DFT results

Formula; Symmetry; System; Theory; Net spin moment of the cell [μB]; Largest spin moment on one atom [μB]
ordered In0.25Al0.75N; Amm2; neutral Al vacancy (site 2 of 2), 32-atom cell; r2SCAN; 3; 0.619